Calculated properties

compound	symmetry	method	formation energy [eV per atom]
Ga (gallium)	R-3m	r2SCAN meta-GGA	0.10